Zn_In with added H near the a-HfO2/a-In2O3 interface, 3.1 Å from interface 1 on the amorphous In2O3 side; hybrid DFT (HSE06) (remark: one site in one model; its depth differs with its charge; not checked against measurements); binding energy (positive if bound) relative to interstitial H 4.9 Å into the amorphous In2O3 (Fermi level at the CBM of amorphous In2O3) 0.59 eV